[GGA-PBEsol] Zr5N5O2 (C2/m, monoclinic), neutral nitrogen self-interstitial (N_i), relative to the pure elements, supercell of 36 atoms: E_form = 2.1 eV
[GGA-PBEsol] Sc4ZnSeS2 (P2/m, monoclinic): density of states within about 0.4 eV of the Fermi energy = 0.528 states/eV per atom
[HSE] Ca8As5P (I-4, tetragonal), silicon replacing arsenic (Si_As) (site 1 of 2), 1 out of 10: energy of substitution = 2.1 eV
[r²SCAN+SOC] MoAl (Fd-3m, cubic) (remark: doubtful): Fermi-surface average of vF = 4.495 10⁵ m/s
[HISS] SrLaRh2N2 (P-4m2, tetragonal): density of states within about 0.4 eV of the Fermi energy = 0.280 states/eV per atom
[r²SCAN] Cu3In(100) surface (I4/mmm, tetragonal), 5.7-Å-thick slab: nearest-neighbor distance averaged over all atoms = 2.596 Å, distance between the top and bottom atomic planes of the slab = 4.341 Å, min. internuclear distance = 2.552 Å
[GGA-PBEsol] RbMg4Sb3 (P4/mmm, tetragonal): unit cell dimension a = 4.687 Å, cell length c = 11.11 Å
[rVV10] VTeSe4 (C2/m, monoclinic), atomically thin sheet, 2L: computed VBM–CBM gap = 0.0 eV